DFT results

At the r²SCAN level, the (110) surface of Sr4Ca3 (I4/mmm) (9.7 Å film) shows a surface energy of 0.42 J/m².

According to PET-OMat-S (machine-learned potential), MnFe2Co (Pmm2) has a volume of 11.4 Å³ per atom.

At the r2SCAN+SOC level, the (0 0 1) face of Rh2WO6 (P42/mnm) (18.0 Å film) shows a surface energy of 1.64 J/m².

According to PBEsol, a (100)-oriented slab of HfAgZn (about 8 Å thick (on the ordered crystal's own axes), with Au for the outermost Ag) has a mean distance to the nearest neighbour of 2.702 Å, a height between the outermost atoms of 6.598 Å and a distance from a replaced site to the nearest atom of the rest of the film of 2.544 Å.

According to r²SCAN, Ba5Mg4In4 (C2/m) has a formation energy of -0.37 eV per atom.

At the PBEsol level, a neutral Ni-on-Mg antisite (6-fold site) in Mg3Ni4P4 (C2/m) (33-atom cell) shows a density of states within about 0.4 eV of the Fermi level of 0.437 states/eV per atom.

At the r²SCAN level, neutral cadmium on the mercury site (Cd_Hg) (site 2 of 3) in ordered Cd0.5Hg0.5Se (P3m1) (36-atom cell) shows a mean outward shift of the defect site's first shell of neighbours of -0.018 Å and a largest shift of a host atom of 0.018 Å.

At the TASK level, Zr4Pt4SnGeSi2 (Pm) shows a computed band gap of 1.51 eV.

At the r2SCAN+D3(BJ) level, a neutral Cs vacancy (10-fold site) in Cs3GeF7 (P4/mbm) (44-atom cell) shows a net spin moment of the cell of 1 μB and a largest spin moment on one atom of 0.295 μB.

According to PBEsol, MgBeSn2As4 (I-4) has an elastic Debye temperature of 281.6 K.

At the r²SCAN level, SnBiAs3S7 (Cm) shows a computed band gap of 0.72 eV.

According to WC, the (1 0 0) face of Zr3As2 (Pnma) (10.5 Å film) has a density of states within about 0.2 eV of the Fermi level of 0.909 states/eV per atom.